compound; space group; functional; energy above hull [meV/atom]; cohesive energy [eV/atom]; density [g/cm³]
C8H6BrNS2; P21; r²SCAN+rVV10; 262; 4.87; 1.98